Q: What does rev-vdW-DF2 give for adsorbed WO2Cl2 on tetragonal WSi2(112) (Si termination, Si precoverage 14.5 nm⁻²) (lateral cell area: 1.24 nm²) (remark: the surface itself rearranges; the search may have missed a lower arrangement of the layer)?
A: The shortest bond from adsorbate W to surface Si is 2.62 Å, the shortest bond from adsorbate O to surface Si is 1.70 Å, the longest W-Cl bond length within the adsorbate is 2.35 Å and the longest W-O bond length within the adsorbate is 1.87 Å.